r2SCAN meta-GGA gives LaAsN2 (P21/c) a mass per unit volume of 6.14 g/cm3, an E_compound − E_competing phases of 104 meV atom⁻¹ and an atomisation energy per atom of 4.92 eV/atom.
r2SCAN+rVV10 predicts that tetragonal MgTe2Zn(100) surface (I-42d) has a γ_surf of 0.55 J/m2.
r2SCAN meta-GGA predicts that monoclinic OV3(130) surface (P21/m) has a γ_surf of 1.56 J/m2.
r2SCAN, without spin-orbit coupling, over all directions predicts that monoclinic BeLi2Se4Si (Pc) has an average electron effective mass of 0.92 m_e.
r2SCAN meta-GGA gives orthorhombic SnZr2 (Pnma) a shear modulus μ of 47 GPa and a modulus of elasticity in tension of 123 GPa.
derived from HSE06, and from the study of self-trapping (r2SCAN, with the carrier's self-interaction removed), with any spin-orbit correction predicts that triclinic F30GeHfMg4Sn4 (P1) has a calculated energy gap, corrected for any spin-orbit coupling, minus the depth of the self-trapped hole (STH) state measured from the VBM of 1.65 eV.
r2SCAN+U predicts that Sr3Fe2O6 (Cc) has a ΔE_f of -2.50 eV/atom. In the lab, Sr3Fe2O6 (I4/mmm) shows a formation enthalpy of -684.6 kcal/mol (298 K).
r2SCAN+rVV10 gives monoclinic strontium metaborate (P21/c) a net magnetic moment μ of 0.00 Bohr magnetons per atom.